compound  space group  system  functional  result
RhHfGe  P-62m  +3% (10-10) biaxial strain, out-of-plane dimension fixed  PET-OMat-S (machine-learned potential)  strain energy E_s 32.52 meV per atom; half-trace of the in-plane stress tensor (compression negative) 9.694 GPa
NiTiZr2Si4  Pm  under uniaxial strain of -2% in the [010] direction  PET-OMat-S (machine-learned potential)  strain energy E_s 2.883 meV per atom; applied uniaxial stress (σ > 0 for tension) -3.062 GPa